Computed values

Compound	Space group	Case	lab value	Functional	Remark	E_surf [J/m²]
(11-20)-oriented CdSnAsSb surface	R3m, #160	film thickness 4.4 Å	-	HSE	doubtful: it includes the strain energy of another functional's geometry	0.37
(10-10)-oriented ScPd2Ga surface	P6_3/mmc, #194	film thickness 3.7 Å	-	HSE	doubtful: it includes the strain energy of another functional's geometry	1.72
(010)-oriented double perovskite Ca2AlNbO6 surface	-	film thickness 8.1 Å	-	r²SCAN	-	1.56
YPd3Au4	I4/mmm	(100) surface, 10.2 Å film	-	HSE12	doubtful: it includes the strain energy of another functional's geometry	1.14
(100)-oriented rubidium tin trichloride surface	P2_1/m, #11	film thickness 22.0 Å	-	r2SCAN+D3(BJ)-ATM	-	0.19
(001)-oriented ScHfAg surface	Pnma, #62	film thickness 18.1 Å	-	r2SCAN+SOC	-	2.18
KAuSe	Cmcm	(010) surface, 12.2 Å film	-	SevenNet-l3i5 (machine-learned potential)	-	0.14
(100)-oriented ScInCrF6 surface	C2, #5	film thickness 5.8 Å	-	r²SCAN	-	0.16
(110)-oriented Sr2AuN surface	P2_1/m, #11	film thickness 8.9 Å	-	DFT-LDA	doubtful: it includes the strain energy of another functional's geometry	0.92
(11-20)-oriented CaVGe3 surface	P6_3/mmc, #194	film thickness 6.1 Å	-	r²SCAN	doubtful: the cells may be in different spin or electronic states, so their differences needn't come from the stated change	1.32
(101)-oriented RuRh4Al5 surface	P4/mmm, #123	film thickness 5.8 Å	-	GGA-PBEsol	-	2.92
(010)-oriented Li4CuNCl2 surface	Immm, #71	film thickness 14.7 Å	-	WC	doubtful: it includes the strain energy of another functional's geometry	0.39
(11-20)-oriented Pd4Cu3Al2 surface	P-3m1, #164	film thickness 8.4 Å	-	PET-OMat-S (machine-learned potential)	-	1.41
(11-20)-oriented Fe2Co2Ni surface	R3m, #160	film thickness 7.4 Å	-	HSE12s	doubtful: it includes the strain energy of another functional's geometry	1.44
Cs2SrZn2Se4	C2/m	(110) surface, 12.2 Å film	-	WC	doubtful: it includes the strain energy of another functional's geometry	0.42
rock-salt InAs	Fm-3m	(110) surface, 8.0 Å film	InAs (F-43m): surface energy 0.43 J/m² (single crystal, (110) face, indentation)	r2SCAN+SOC	-	0.54
(100)-oriented Y2Sc2CSb2 surface	I4/mmm, #139	film thickness 4.4 Å	-	r²SCAN	-	1.15
(100)-oriented Ag2SiS3 surface	Cmc2_1, #36	film thickness 17.1 Å	-	HSE	-	0.11
(100)-oriented Ti3Ag surface	P4/nmm, #129	film thickness 8.6 Å	-	EAM (force field)	-	1.40
(110)-oriented TaNbNi surface	Fmmm, #69	film thickness 6.3 Å	-	GGA-PBEsol	-	2.83
(101)-oriented PdNi2Al3 surface	P4/mmm, #123	film thickness 11.1 Å	-	r2SCAN-L	doubtful: it includes the strain energy of another functional's geometry	1.96
(101)-oriented Sc3PdGa2 surface	P4/mmm, #123	film thickness 9.4 Å	-	GGA-PBEsol	-	1.64
(11-20)-oriented Ta2CN surface	P-6m2, #187	film thickness 8.9 Å	-	BEEF-vdW	doubtful: it includes the strain energy of another functional's geometry	2.86
(100)-oriented ZrIn3 surface	I4/mmm, #139	film thickness 4.2 Å	-	MS-B86bl	doubtful: it includes the strain energy of another functional's geometry	1.13
Ca3Sn	P63/mmc	(10-10) surface, 12.3 Å film	-	r2SCAN+SOC	-	0.73
In4AsSb3	C2/m	(010) surface, 8.3 Å film	-	r2SCAN+D3(BJ)-ATM	doubtful: it includes the strain energy of another functional's geometry	0.57
Zr4RuRh	P4/mmm	(110) surface, 9.3 Å film	-	HSE	doubtful: it includes the strain energy of another functional's geometry	1.80
(110)-oriented La3Pt2Cu4 surface	C2/m, #12	film thickness 7.9 Å	-	HSE	doubtful: it includes the strain energy of another functional's geometry	1.14
(11-20)-oriented RbZnP surface	P-6m2, #187	film thickness 10.1 Å	-	GGA-PBEsol	-	0.49
(100)-oriented Zr2TiGa2 surface	P4/mbm, #127	film thickness 10.5 Å	-	SevenNet-0 (machine-learned potential)	-	1.93
(110)-oriented MgIrRhAl surface	F-43m, #216	film thickness 6.4 Å	-	HSE12s	doubtful: it includes the strain energy of another functional's geometry	2.21
(10-10)-oriented La2RuIr3 surface	P6_3/mmc, #194	film thickness 14.1 Å	-	optPBE-vdW	doubtful: it includes the strain energy of another functional's geometry	1.65